First-principles data

Within DFT (PBEsol), a slab cut parallel to the (001) plane of cadmium oxide (about 12 Å thick, with Mg for the outermost Cd) is found to have an ionization potential of 4.92 eV. The (100) surface of α-PbO2 (Pbcn) (5.1 Å film) was studied in DFT (PBEsol), where its ionization potential equals 7.45 eV. Within DFT (PBE), the (001) surface plane of platinum nickel telluride (Pt2NiTe3) (#12) (7.6 Å film) (remark: doubtful: it includes the strain energy of another functional's geometry) is found to have a surface energy γ of 0.46 J m-2. Ba incorporated on the Cs sublattice in tetragonal Pb2CsBr5 (1 in 4) was studied in DFT (PBE), where its a-axis lattice constant equals 8.643 Å, its unit-cell parameter c equals 15.69 Å, its mean dopant–neighbour distance over the 10 closest atoms equals 3.590 Å and its lattice volume change on a per-atom basis equals -1.397 %. Experiment gives SrF2 (fluorite, Fm-3m) a surface energy of 0.356 J/m² (controlled cleavage). Within PET-MAD-S 1.6 (machine-learned potential), the (110) surface of fluorite SrF2 (Fm-3m) (6.0 Å film) is found to have a surface energy γ of 0.69 J m-2. Measurements on AlN (P63mc) find an ionisation energy of 9.5 eV (air-exposed epitaxial film, unchanged after sputter and anneal, synchrotron ARUPS). The (110) surface of AlN (Fm-3m) (7.2 Å film) was studied in DFT-LDA, where its ionization potential equals 4.67 eV. Ag2CuSn intermetallic (#11) was studied in DFT (PBE), where its D(E) averaged from about 0.2 eV below to about 0.2 eV above EF equals 0.247 states/eV per atom. ScIn2AlN4 (Cmmm) was studied in DFT (PBE), where its theoretical density equals 6.319 g/cc, its a-axis lattice constant equals 6.439 Å, its lattice constant b equals 12.82 Å and its unit-cell parameter c equals 4.554 Å.